DFT results

With ωB97M-V//ωB97X-D3(BJ), we obtain for gaseous FeBr (name: iron monobromide) (remark: a ground state's spin is unsure) a Fe 4s share of the orbital emptied by vertical ionization of 71 %, a Br 4p share of the orbital emptied by vertical ionization of 15 %, a share of the orbital emptied by vertical ionization that lies outside the free atoms' occupied shells of 12 % and a root-mean-square radius of the orbital emptied by vertical ionization of 1.9 Å.